Computed values

Ca3SbBr3 (Pm-3m), neutral antisite antimony on the bromine sublattice (Sb_Br), 28-atom cell, from the pure elements by HSE (remark: doubtful: it includes the strain energy of another functional's geometry) => formation energy E_f 4.5 eV
Sr3ScTi2O9 (P-3m1), neutral Sr vacancy (site 2 of 2), 30-atom cell, from the pure elements by HSE (remark: doubtful: it includes the strain energy of another functional's geometry) => formation energy E_f 10.6 eV
ZnO (zinc oxide) (R3m), neutral hydrogen interstitial (H_i), 32-atom cell, O-rich by r²SCAN => formation energy E_f 1.5 eV
CdSbO3 (R3), neutral fluorine interstitial (F_i), 30-atom cell, from the pure elements by SevenNet-l3i5 (machine-learned potential) => formation energy E_f -2.3 eV
ordered FrCl0.25Br0.75 (Pm-3m), neutral bromine-site vacancy (V_Br), 32-atom cell, from the pure elements by HSE (remark: doubtful: it includes the strain energy of another functional's geometry) => formation energy E_f 4.1 eV
ordered Cd0.25Zn0.75S0.75Se0.25 (P3m1), neutral cadmium-site vacancy (V_Cd), 32-atom cell, from the pure elements by TM (remark: doubtful: it includes the strain energy of another functional's geometry) => formation energy E_f 3.3 eV
LaCuPdSb2 (P4/nmm), neutral B interstitial, 40-atom cell, from the pure elements by r²SCAN+D3(BJ) => formation energy E_f 2.3 eV
Ni2CuAl5 (R3m), neutral antisite aluminum on the nickel sublattice (Al_Ni) (6-fold site), 32-atom cell, from the pure elements by GGA-PBEsol => formation energy E_f 1.2 eV